First-principles data

Task: estimate the GGA-PBE result for the (1 0 0) surface of ordered TiSi0.5Ge1.5 (C2) (6.5 Å film).
Answer: work function 4.2 eV